| crystal | symmetry | case | functional | remark | result |
|---|---|---|---|---|---|
| Co2 Fe1 Ga1 | P4/mmm | point defect v_Fe⁰, supercell size: 32 atoms | PBEsol | - | density of states within about 0.4 eV of the Fermi level 0.689 states/eV per atom; spin polarisation near the Fermi level -9.79 %; net spin moment of the cell 32.7 μB; largest spin moment on one atom 2.756 μB |
| HfZrVS6 | Cm | - | r2SCAN+D3(BJ) | - | mean spacing of the layers 5.785 Å |
| Pd2 V1 | Immm | - | HSE06 | - | calculated band gap 0.00 eV |
| Sr4Mg3Ag | P4/mmm | (110) surface, 8.6 Å film | r2SCAN | - | work function 2.79 eV |
| Al2 Cu1 Ni2 Ti1(010) | Amm2 | 8.5 Å thick | r2SCAN+rVV10 | doubtful: it includes the strain energy of another functional's geometry | surface energy 1.82 J/m2 |
| Ge1 Si3 V1 W1 | Amm2 | - | SCAN | - | density of states within about 0.4 eV of the Fermi level 0.321 states/eV per atom |
| Ga3NPSb | Imm2 | (100) surface, 3.7 Å film | HSE03 | - | calculated band gap 0.00 eV |
| ScZr4TiSi4 | P4/m | - | LDA | - | density of states within about 0.4 eV of the Fermi level 0.840 states/eV per atom |
| Hg3 Mg1 Te5 Zn1 | R3m | - | r2SCAN | - | calculated smallest direct gap 0.194 eV |
| Ac1 Bi2 Li3 | P-3m1 | - | PET-MAD-S 1.6 (machine-learned potential) | - | formation energy -0.84 eV/atom |
| Ge1 O1 Sc1 | P4/nmm | point defect Se_O, sublattice concentration 1/8 | OFR2 | - | density of states within about 0.4 eV of the Fermi level 0.223 states/eV per atom |
| Ta2GaC MAX phase | P63/mmc | point defect La_Ta, sublattice concentration 1/16 | PBEsol | - | substitution energy 2.53 eV |
| Ba5Ag2Sn | Fmmm | neutral Ag vacancy (site 1 of 2), 32-atom cell, from the pure elements | r2SCAN | - | formation energy 0.89 eV |
| KLiCd3O4 | Cm | Hg substituting for Cd (site 2 of 3), 16.7% Hg | r2SCAN | - | calculated widest gap near the Fermi level 1.056 eV; calculated gap between filled and empty levels 1.056 eV |
| Hg1 S5 Se2 Zn6 | R3m | point defect v_S⁰ (site 1 of 5), 42-atom simulation cell, with respect to the elemental phases | r2SCAN | - | formation energy 4.09 eV |
| Au3 Ca4 Rh1(10-10) | R-3m | 7.2 Å thick | r2SCAN | - | surface energy 0.82 J/m2 |
| Ir3 Mo1 | P63/mmc | point defect Cu_Mo, sublattice concentration 1/6 | HSE06 | - | density of states within about 0.4 eV of the Fermi level 0.381 states/eV per atom |
| Al3 Co1 Ni1 Pt1 Zr3 | P3 | point defect O_i⁰, 27-atom simulation cell, with respect to the elemental phases | PBEsol | - | formation energy -2.14 eV |
| Cs1 In2 O2 Rb1(010) | Cm | 7.1 Å thick | LDA | doubtful: the cells may differ in a second way, such as a distortion that only some of them made, so their differences needn't come from the stated change | surface energy 0.39 J/m2 |
| Mg2AgGaS4 | I-42m | (100) surface, 11.4 Å film | r2SCAN | - | electron affinity 4.59 eV |
| Ag2 Hg1 S2 Sn1 Te2 | C2 | point defect In_Hg, sublattice concentration 1/4 | HSE06 | - | substitution energy -0.08 eV |
| Rb4ZrTiSb4 | I222 | - | HSE06 | - | mean distance from Zr to its 4 nearest neighbours 2.802 Å |
| Ge1 Hf1 O8 Sn2 | Cmmm | - | r2SCAN | - | volume 11.5 Å³/atom |
| Ca2La3Sn3 | P63/mcm | neutral Sn vacancy, 32-atom cell | r2SCAN | doubtful: the average over energy may be far from the value at the Fermi level itself, and can even change the other way | density of states within about 0.4 eV of the Fermi level 0.555 states/eV per atom |
| wolframite indium tantalate | - | - | r2SCANh | - | calculated widest gap near the Fermi level 5.119 eV; calculated gap between filled and empty levels 5.119 eV |
| V4Pd4AgAu3 | C2 | - | PBEsol | doubtful | formation energy -0.15 eV/atom |
| MgMnF4 | C2/c | (001) surface, 3.6 Å film | vdW-DF2 | - | largest spin moment on one atom 4.541 μB |
| Co2Ni3 | R-3m | - | r2SCAN+rVV10 | - | magnetic moment 1.16 μB/atom |
| Al2 Cu1 Sr1 | R-3m | point defect Eu_Sr, sublattice concentration 1/8 | HSE06 | - | density of states within about 0.4 eV of the Fermi level 0.430 states/eV per atom; spin polarisation near the Fermi level -7.93 %; net spin moment of the cell 9.393 μB; largest spin moment on one atom 7.100 μB |
| D019 trinickel aluminide(10-10) | - | 8.7 Å thick | PBEsol | - | work function 4.63 eV |
| C4 Nb1 Si2 W1(11-20) | P3m1 | 4.7 Å thick | HSE06 | - | work function 4.28 eV |
| Br1 Co1 Te1 | Pmmn | 2D sheet, 1 monolayer | r2SCAN+rVV10 | - | formation energy -0.33 eV/atom |